Simulation summary

## H-saturated Si(100)-2×1 (two H per dimer, one on each Si), band of the symmetric C-H stretch of CH2 bonded to two C (mixed with the symmetric C-H stretch of CH2 bonded to C and Si; one mode per cell) at the reacting site after the step Si-H* + Si(nPr)Cl3 → Si-Si(nPr)Cl2* + HCl, 1.2 nm² cell
DFT-PBEsol results
remark: the product may have lower forms
harmonic wavenumber: 2916 cm-1